Computed values

With r²SCAN, we obtain for a neutral cadmium monovacancy in ordered Cd0.25Zn0.75Se in P-43m (in the cadmium-rich limit) a defect formation energy without geometry optimisation of 3.95 eV and a change in total magnetization of 0.0 Bohr magnetons.

Calculations on a neutral phosphorus monovacancy in Nb2CP in P63/mmc (in the phosphorus-rich limit) with r²SCAN yield a defect formation energy without geometry optimisation of 2.80 eV and a change in total magnetization of 0.0 Bohr magnetons.